Calculated properties

Formula  Symmetry  Method  Result
KCuPuSeS2  P21/m  r2SCAN+rVV10  EF-referenced center of mass of the occupied Pu 5f partial DOS -1.63 eV; occupation n_4p per Se atom 4.7; EF-referenced center of mass of the occupied Se 4p partial DOS -2.85 eV; occupation n_3p per S atom 4.6; EF-referenced center of mass of the occupied S 3p partial DOS -2.93 eV
VRuRhGa  F-43m  r2SCAN  net magnetic moment μ 0.2 μ_B/atom
Ra2P7I  P21/m  r2SCAN+rVV10  average Ra Bader charge 1.50 e; average P Bader charge -0.32 e; average I Bader charge -0.75 e
SrCaMg2Sn2  P-3m1  r2SCAN  atomic volume 28 A^3/atom